Computed values

Q: What does GGA-PBEsol give for KCN (#160) (under an applied pressure of 20 GPa)?
A: The conduction-band effective mass is 0.62 mₑ.

Q: What does HSE give for MgRuNi2C (P4/mmm)?
A: The cell volume per atom is 11 Å^3/atom.

Task: estimate the r²SCAN+rVV10 result for Sn4Zn4Te3Se5 (Cmm2) (Cmm2 order with 42% unlike pairs).
Answer: theoretical band gap 0.0 eV

Task: estimate the MACE-MPA-0 (machine-learned potential) result for Sc2Rh4Ag2B (I4/mmm).
Answer: G_VRH 45.36 GPa, Young's modulus (Voigt–Reuss–Hill average) 123.3 GPa, c11 231.1 GPa, c12 75.31 GPa, c13 123.9 GPa and c33 207.6 GPa

Q: What does DD-RSH-CAM give for Mg4Zn4S7Se (P3m1) (+1.5% biaxial strain in the (10-10) plane)?
A: The theoretical lowest direct band-gap energy E_dir is 3.567 eV.

Q: What does r²SCAN give for BeAg2SnSe4 (#121) ((001) biaxial strain, ε = -1%)?
A: The ε_zz (z normal to the (001) plane) is 1.112 %.

Q: What does HSEsol+SOC give for MgZrRuRh (#111)?
A: The DOS near E_F (about ±0.4 eV) is 0.371 states/eV per atom.

Q: What does DFT-LDA give for Ta2S5 (#15)?
A: The conduction-band effective mass is 0.23 mₑ.

Q: What does GGA-PBEsol give for RuRh4Ni5 (#156) ((0001) biaxial strain, ε = +0.75%)?
A: The magnetization M is 0.4 μ_B/atom.

Q: What does HSE give for ScAuIn (P-62m)?
A: The theoretical band gap is 0.0 eV.

Task: estimate the GGA-PBEsol result for TiOsFeAl (#216) (+3.6% (001) biaxial strain, out-of-plane dimension fixed).
Answer: orbital magnetic moment of the most magnetic element 0.090 μB, strain energy 47.67 meV/atom and average of the two in-plane principal stresses (tension taken as positive) 15.33 GPa

Q: What does r²SCAN give for Ni4CuSn2Sb (#139)?
A: The cell volume per atom is 16 Å^3/atom.

Q: What does mBJ give for B3 MgSe ((001) biaxial strain, ε = +3%)?
A: The theoretical band gap is 3.8 eV.
Experimentally, unstrained MgSe (zinc blende, F-43m) has a band gap of 4.05 eV (300 K).

Task: estimate the GGA-PBEsol result for Mo2CoPtAl8 (#146) ((10-10) biaxial strain, ε = -1.5%).
Answer: DOS near E_F (about ±0.4 eV) 0.385 states/eV per atom, strain energy 6.147 meV/atom and average of the two in-plane principal stresses (tension taken as positive) -4.517 GPa

Q: What does Stillinger-Weber (force field) give for Cd2HgS2Se (#44)?
A: The G_VRH is 32.13 GPa, the Young's modulus (Voigt–Reuss–Hill average) is 81.63 GPa, the Hill-averaged Poisson ratio is 0.270, the v_L (polycrystal) is 4.097 km/s, the v_t (polycrystal) is 2.298 km/s and the θ_D from elastic constants is 257.5 K.

Task: estimate the HISS result for Cd3Zn8 (#12) (lattice fixed to that of Au3Zn8).
Answer: DOS near E_F (about ±0.4 eV) 0.255 states/eV per atom